Calculated properties

We ran DFT (r2SCAN) on interstitial iron (Fe(i)) in t-zirconium(IV) oxide (remark: a lower state may be missing) and found that its number of unpaired electrons in the +6 charge state is 2, its number of unpaired electrons in the +4 charge state is 2, its number of unpaired electrons in the +3 charge state is 1, its number of unpaired electrons in the +1 charge state is 3, its number of unpaired electrons in the 0 charge state is 2 and its local magnetic moment on the Fe atom in charge state +6, within its PAW sphere is 1.78 Bohr magnetons.